## (010)-oriented ferroelectric sodium nitrite surface, slab thickness = 5.4 Å
PET-MAD-S 1.6 (machine-learned potential) results
surface energy: 0.40 J/m2

## (11-20)-oriented rhombohedral Ca2P surface [R-3m], slab thickness = 14.6 Å
PET-MAD-S 1.6 (machine-learned potential) results
surface energy: 0.82 J/m2

## (11-20)-oriented wurtzite aluminum arsenide surface [P63mc], slab thickness = 16.0 Å
PET-MAD-S 1.6 (machine-learned potential) results
surface energy: 0.76 J/m2

## (111)-oriented AuCu3-type In3Sc surface, slab thickness = 12.9 Å
DFT (PBEsol) results
surface energy: 0.71 J/m2

## (001)-oriented tetragonal gamma-lithium aluminate surface, slab thickness = 4.7 Å
rigid-ion Morse (force field) results
surface energy: 2.00 J/m2

## (010)-oriented monoclinic AgCu2Sn surface [P21/m], slab thickness = 9.0 Å
DFT (PBE) results
surface energy: 0.69 J/m2

## AlNbN2 [R-3m], (11-20) surface, 4.3 Å film
MACE-MPA-0 (machine-learned potential) results
surface energy: 2.29 J/m2

## tetrataenite (FeNi), (110) surface plane, slab thickness = 10.5 Å
PET-OMat-S (machine-learned potential) results
surface energy: 2.48 J/m2

## (001)-oriented rock-salt scandium nitride surface [Fm-3m], slab thickness = 18.1 Å
optB88-vdW results
remark: doubtful: it includes the strain energy of another functional's geometry
surface energy: 1.54 J/m2

## (100)-oriented tetragonal CoNi2Si6 surface [I4/mmm], slab thickness = 7.6 Å
r2SCAN meta-GGA results
remark: doubtful: it includes the strain energy of another functional's geometry
surface energy: 1.60 J/m2

## (11-20)-oriented trigonal ordered CdS0.5Se0.5 surface [P3m1], slab thickness = 4.3 Å
PET-OMAD-S (machine-learned potential) results
surface energy: 0.30 J/m2

## (110)-oriented B2 CoTi surface [Pm-3m], slab thickness = 12.7 Å
CHGNet 0.3.0 (machine-learned potential) results
surface energy: 1.10 J/m2

## (100)-oriented monoclinic magnesium metasilicate surface [C2/m], slab thickness = 15.5 Å
rigid-ion Morse (force field) results
surface energy: 1.23 J/m2

## (110)-oriented B1 zirconium carbide surface, slab thickness = 6.7 Å
PET-OMAD-S (machine-learned potential) results
surface energy: 3.30 J/m2
experimental value: ZrC (Fm-3m): mean surface energy = 0.9 J/m²

## (001)-oriented palladium surface, slab thickness = 9.7 Å
DFT (PBE) results
remark: doubtful: it includes the strain energy of another functional's geometry
surface energy: 1.52 J/m2
experimental value: Pd (fcc, Fm-3m): mean surface energy = 2.1 J/m²

## monoclinic ZrO2 [P21/c], (001) surface, 10.4 Å film
DFT-LDA results
remark: doubtful: it includes the strain energy of another functional's geometry
surface energy: 1.99 J/m2
experimental value: ZrO2 (monoclinic, P21/c): mean surface energy = 3.4 J/m² (surface enthalpy, anhydrous surface, averaged over facets, calorimetry on nanoparticles)

## HfZrNbN3 [Imm2], (010) surface, 8.9 Å film
optB88-vdW results
remark: doubtful: it includes the strain energy of another functional's geometry
surface energy: 1.75 J/m2

## TaN [P-62m], (10-10) surface, 16.5 Å film
PET-MAD-S 1.6 (machine-learned potential) results
surface energy: 2.86 J/m2

## (100)-oriented orthorhombic MoTa surface [Cmmm], slab thickness = 11.3 Å
RPBE results
remark: doubtful: it includes the strain energy of another functional's geometry
surface energy: 3.04 J/m2

## (10-10)-oriented hexagonal tungsten carbide surface [P63/mmc], slab thickness = 5.1 Å
DFT (PBE) results
surface energy: 2.59 J/m2
experimental value: WC (P-6m2): mean surface energy = 2.8 J/m²

## (0001)-oriented hcp nickel surface [P63/mmc], slab thickness = 10.0 Å
DFT (PBE) results
remark: doubtful: it includes the strain energy of another functional's geometry
surface energy: 1.83 J/m2
experimental value: Ni (Fm-3m): mean surface energy = 1.86 J/m²

## (010)-oriented orthorhombic GeO4Pb surface [Cmmm], slab thickness = 6.9 Å
revPBE+D3(BJ) results
remark: doubtful: it includes the strain energy of another functional's geometry
surface energy: 0.90 J/m2

## (11-20)-oriented rhombohedral ordered K0.5Na0.5I surface [R-3m], slab thickness = 4.7 Å
PET-OMat-S (machine-learned potential) results
surface energy: 0.12 J/m2

## (001)-oriented orthorhombic N3Ti2Zr surface [Immm], slab thickness = 4.6 Å
DFT-LDA results
remark: doubtful: it includes the strain energy of another functional's geometry
surface energy: 3.42 J/m2

## (110)-oriented orthorhombic MoReS2Te2 surface [Imm2], slab thickness = 10.2 Å
DFT (PBE) results
surface energy: 0.41 J/m2

## (11-20)-oriented rhombohedral CNNbTa surface [R3m], slab thickness = 9.5 Å
DFT (PBE) results
surface energy: 2.63 J/m2

## (11-20)-oriented layered LiMoO2 surface [R-3m], slab thickness = 8.3 Å
DFT (PBEsol) results
surface energy: 1.83 J/m2

## (001)-oriented β-AlGaO3 surface, slab thickness = 5.6 Å
DFT (PBE) results
remark: doubtful: it includes the strain energy of another functional's geometry
surface energy: 0.92 J/m2

## (110)-oriented cubic Ru2ScTa surface [Fm-3m], slab thickness = 4.4 Å
DFT-LDA results
remark: doubtful: it includes the strain energy of another functional's geometry
surface energy: 2.56 J/m2

## PbCl2 [Fm-3m], (110) surface, 7.3 Å film
DFT (PBEsol) results
surface energy: 0.23 J/m2

## HgZnS2 [P3m1], (11-20) surface, 7.9 Å film
DFT-LDA results
remark: doubtful: it includes the strain energy of another functional's geometry
surface energy: 0.46 J/m2

## (0001)-oriented hexagonal ordered Zr0.25Ti0.75 surface [P63/mmc], slab thickness = 7.0 Å
DFT (PBE) results
remark: doubtful: it includes the strain energy of another functional's geometry
surface energy: 1.86 J/m2